[r²SCAN] Sr6IrRhC6P4N2 (Pm): bulk modulus = 34 GPa
[r2SCAN+D3(BJ)] Zn2BiSbO6 (R-3), N substituting for O, 1 in 18 (remark: doubtful: it includes the strain energy of another functional's geometry): energy of substitution = 4.4 eV
[GGA-PBEsol] Rh2PdCu9 (P4/mmm), Au substitutional on Cu (site 3 of 4), 1 in 36: electronic DOS in a window of about ±0.4 eV centered on the Fermi energy = 0.735 states/eV per atom
[optB88-vdW] CrB-type NbB (Cmcm), Ir substituting for Nb, 1 in 14 (remark: doubtful: it includes the strain energy of another functional's geometry): energy of substitution = 1.8 eV
[r²SCAN] PtZn7 (Fm-3m), Ga substituting for Pt, 1 in 4: energy of substitution = 2.0 eV
[r2SCAN+rVV10] quartz-type germania, P substitutional on Ge, 1 in 9: calculated largest energy gap near the Fermi level = 3.995 eV, calculated HOMO-LUMO energy gap ΔEHL = 0.000 eV [measured: undoped GeO2 (hexagonal, quartz type, P3121): band gap = 6.6 eV]
[MS-B86bl] germanium disulfide (I-42d), Na substitutional on Ge, 1 in 10 (remark: doubtful: it includes the strain energy of another functional's geometry): energy of substitution = 1.5 eV
[r²SCAN] PtNiCuAl3 (P3m1), neutral Cu antisite on the Pt site, 36-atom cell, from the pure elements: E_f = 1.8 eV
[WC] TiMo2NbC4 (C2/m), (010)-oriented surface, 7.7 Å film (remark: doubtful: it includes the strain energy of another functional's geometry): E_surf = 3.3 J m⁻²
[r2SCAN-L] ZrTi2PtSi4 (Pm), Au substituting for Pt, 1 in 4 (remark: doubtful: it includes the strain energy of another functional's geometry): energy of substitution = 1.1 eV
[r²SCAN] LaGe2NbO8 (I-4), Y substitutional on La, 1 in 4: a-axis lattice constant = 4.913 Å, unit-cell parameter c = 11.11 Å, doped-site bond distance d_avg, averaged over the 8 nearest neighbours = 2.333 Å, change in average atomic volume = -1.629 %
[GGA-PBEsol] Ga2Al3PAs4 (R3m): calculated min. direct gap = 1.101 eV
[r²SCAN] ZrIn2Ga (P4/mmm): electronic DOS in a window of about ±0.4 eV centered on the Fermi energy = 0.407 states/eV per atom
[DSH] Hf3Sn2S3Se7 (P3m1), neutral S antisite on the Sn site (site 2 of 2), 45-atom cell: calculated largest energy gap near the Fermi level = 1.745 eV, calculated HOMO-LUMO energy gap ΔEHL = 1.745 eV
[AM05] hafnium titanate (Pnc2), neutral O vacancy (next to 1 Hf and 2 Ti), 24-atom cell, from the pure elements (remark: doubtful: it includes the strain energy of another functional's geometry): E_f = 6.1 eV
[r2SCAN+SOC] Sc8Ta (I4/mmm), (001)-oriented surface, 9.0 Å film: vacuum work function = 3.1 eV
[r²SCAN] YCuSe2 (P21/c), neutral Li in an interstitial position, 32-atom cell, from the pure elements: E_f = 0.2 eV
[HSE] Hf3Te (I-4): electronic DOS in a window of about ±0.4 eV centered on the Fermi energy = 0.482 states/eV per atom
[r²SCAN] YZnSbO (P4/nmm), (100) surface, 6.1 Å film: calculated electronic band gap = 0.0 eV
[mBEEF] AgAuSn (F-43m), (110) surface, 9.0 Å film (remark: doubtful: it includes the strain energy of another functional's geometry): E_surf = 0.6 J m⁻²
[HSE] AuSnBi (P3m1), Al substitutional on Sn, 1 in 9: electronic DOS in a window of about ±0.4 eV centered on the Fermi energy = 0.414 states/eV per atom
[PET-OMat-S (machine-learned potential)] Pb2SSe (P4/nmm): volume per atom = 29 Å³/atom
[GGA-PBEsol] AgCu2Ga2 (P4/mbm), Pt substitutional on Cu, 1 in 12: electronic DOS in a window of about ±0.4 eV centered on the Fermi energy = 0.220 states/eV per atom
[r²SCAN] TaNbAgS4, neutral Nb vacancy in a sheet, 28-atom cell: electronic DOS in a window of about ±0.4 eV centered on the Fermi energy = 0.452 states/eV per atom